C replacing O, with added H, close to the interface of the a-SiO$_{2}$/a-InGaZnO$_{4}$ heterostructure, model no. 2, distance from interface 2 into the amorphous InGaZnO$_{4}$: 3.4 Å by HSE06 (remark: one site in one model; includes a wider rearrangement of the stack; an unsure charge correction; its depth differs with its charge; the passivant doesn't stay bonded at the defect; not checked against measurements) → E$_{b}$(H) referenced to H interstitial 5.0 Å inside a-InGaZnO$_{4}$, bound > 0, E$_{F}$ = E$_{V}$ of a-InGaZnO$_{4}$ 0.11 eV, H binding energy relative to interstitial H 5.0 Å into a-InGaZnO$_{4}$, positive if bound, E$_{F}$ at midgap of a-InGaZnO$_{4}$ 0.11 eV